Within r2SCAN+U, Y2FeCrO6 (P21/c) is found to have a rms displacement along one axis at 298 K (Y) of 0.066 Å, a rms displacement along one axis at 298 K (Fe) of 0.062 Å, a rms displacement along one axis at 298 K (Cr) of 0.054 Å and a rms displacement along one axis at 298 K (O) of 0.073 Å.

PrKS2 (R-3m) was studied in r2SCAN+rVV10, where its rms displacement along one axis at 298 K (K) equals 0.123 Å, its rms displacement along one axis at 298 K (Pr) equals 0.089 Å and its rms displacement along one axis at 298 K (S) equals 0.096 Å.

Within r2SCAN meta-GGA, Ta3B2 (P4/mbm) is found to have a rms displacement along one axis at 298 K (Ta) of 0.043 Å and a rms displacement along one axis at 298 K (B) of 0.063 Å.

ordered Sr0.375Ca0.625Te (R-3m) was studied in r2SCAN+rVV10, where its rms displacement along one axis at 298 K (Sr) equals 0.106 Å, its rms displacement along one axis at 298 K (Ca) equals 0.111 Å and its rms displacement along one axis at 298 K (Te) equals 0.102 Å.

BaMg2As2O8 (R-3) was studied in r2SCAN meta-GGA, where its rms displacement along one axis at 298 K (Ba) equals 0.107 Å, its rms displacement along one axis at 298 K (Mg) equals 0.079 Å, its rms displacement along one axis at 298 K (As) equals 0.069 Å and its rms displacement along one axis at 298 K (O) equals 0.091 Å.

Within r2SCAN+rVV10, V3Te2 (I4/mmm) is found to have a rms displacement along one axis at 298 K (V) of 0.090 Å and a rms displacement along one axis at 298 K (Te) of 0.092 Å.

VFeF6 (R-3) was studied in r2SCAN+U, where its rms displacement along one axis at 298 K (Fe) equals 0.078 Å, its rms displacement along one axis at 298 K (V) equals 0.075 Å and its rms displacement along one axis at 298 K (F) equals 0.109 Å.

Within r2SCAN meta-GGA, YZnSbO (P4/nmm) is found to have a rms displacement along one axis at 298 K (Y) of 0.087 Å, a rms displacement along one axis at 298 K (Zn) of 0.131 Å, a rms displacement along one axis at 298 K (Sb) of 0.116 Å and a rms displacement along one axis at 298 K (O) of 0.088 Å.

Within r2SCAN meta-GGA, PdSm2BaO5 (P4/mbm) is found to have a rms displacement along one axis at 298 K (Ba) of 0.089 Å, a rms displacement along one axis at 298 K (Sm) of 0.065 Å, a rms displacement along one axis at 298 K (Pd) of 0.060 Å and a rms displacement along one axis at 298 K (O) of 0.091 Å.

Th3Bi4 (I-43d) was studied in r2SCAN+rVV10, where its rms displacement along one axis at 298 K (Th) equals 0.084 Å and its rms displacement along one axis at 298 K (Bi) equals 0.084 Å.

Bi2ZnBa2 (Ibam) was studied in r2SCAN+rVV10, where its rms displacement along one axis at 298 K (Ba) equals 0.120 Å, its rms displacement along one axis at 298 K (Zn) equals 0.121 Å and its rms displacement along one axis at 298 K (Bi) equals 0.113 Å.

Within r2SCAN+U, GaGeMoO6 (P42nm) is found to have a rms displacement along one axis at 298 K (Ga) of 0.059 Å, a rms displacement along one axis at 298 K (Ge) of 0.054 Å, a rms displacement along one axis at 298 K (Mo) of 0.050 Å and a rms displacement along one axis at 298 K (O) of 0.065 Å.

CdHgMg2S4 (I-42m) was studied in r2SCAN meta-GGA, where its rms displacement along one axis at 298 K (Mg) equals 0.119 Å, its rms displacement along one axis at 298 K (Hg) equals 0.150 Å, its rms displacement along one axis at 298 K (Cd) equals 0.129 Å and its rms displacement along one axis at 298 K (S) equals 0.113 Å.

Within r2SCAN+rVV10, Mg2BaSb2 (P-3m1) is found to have a rms displacement along one axis at 298 K (Ba) of 0.104 Å, a rms displacement along one axis at 298 K (Mg) of 0.111 Å and a rms displacement along one axis at 298 K (Sb) of 0.096 Å.

Ag2ZnC2O6 (R-3) was studied in r2SCAN meta-GGA, where its rms displacement along one axis at 298 K (Ag) equals 0.131 Å, its rms displacement along one axis at 298 K (Zn) equals 0.106 Å, its rms displacement along one axis at 298 K (C) equals 0.106 Å and its rms displacement along one axis at 298 K (O) equals 0.127 Å.

ordered ZnSe0.5S0.5 (R3m) was studied in r2SCAN meta-GGA, where its rms displacement along one axis at 298 K (Zn) equals 0.108 Å, its rms displacement along one axis at 298 K (Se) equals 0.094 Å and its rms displacement along one axis at 298 K (S) equals 0.093 Å.

Within r2SCAN meta-GGA, La2SiO7C (P-1) is found to have a rms displacement along one axis at 298 K (La) of 0.076 Å, a rms displacement along one axis at 298 K (Si) of 0.068 Å, a rms displacement along one axis at 298 K (C) of 0.080 Å and a rms displacement along one axis at 298 K (O) of 0.097 Å.

Within r2SCAN+rVV10, As2SeS2 (P21/c) is found to have a rms displacement along one axis at 298 K (As) of 0.125 Å, a rms displacement along one axis at 298 K (Se) of 0.129 Å and a rms displacement along one axis at 298 K (S) of 0.137 Å.

Within r2SCAN meta-GGA, Cu2Sr2TeO6Br2 (P21/c) is found to have a rms displacement along one axis at 298 K (Sr) of 0.115 Å, a rms displacement along one axis at 298 K (Cu) of 0.085 Å, a rms displacement along one axis at 298 K (Te) of 0.070 Å, a rms displacement along one axis at 298 K (Br) of 0.135 Å and a rms displacement along one axis at 298 K (O) of 0.090 Å.

Within r2SCAN meta-GGA, Sr2NdBiO6 (P21/c) is found to have a rms displacement along one axis at 298 K (Sr) of 0.092 Å, a rms displacement along one axis at 298 K (Nd) of 0.070 Å, a rms displacement along one axis at 298 K (Bi) of 0.058 Å and a rms displacement along one axis at 298 K (O) of 0.100 Å.

AgHf2 (I4/mmm) was studied in r2SCAN meta-GGA, where its rms displacement along one axis at 298 K (Hf) equals 0.069 Å and its rms displacement along one axis at 298 K (Ag) equals 0.099 Å.

Within r2SCAN+U, glaucochroite (MnCaSiO4) is found to have a rms displacement along one axis at 298 K (Ca) of 0.078 Å, a rms displacement along one axis at 298 K (Mn) of 0.087 Å, a rms displacement along one axis at 298 K (Si) of 0.068 Å and a rms displacement along one axis at 298 K (O) of 0.084 Å.

Within r2SCAN+rVV10, InAgGeSe4 (I-4) is found to have a rms displacement along one axis at 298 K (Ag) of 0.156 Å, a rms displacement along one axis at 298 K (In) of 0.121 Å, a rms displacement along one axis at 298 K (Ge) of 0.104 Å and a rms displacement along one axis at 298 K (Se) of 0.116 Å.

Within r2SCAN meta-GGA, gadolinia (R-3c) is found to have a rms displacement along one axis at 298 K (Gd) of 0.069 Å and a rms displacement along one axis at 298 K (O) of 0.084 Å.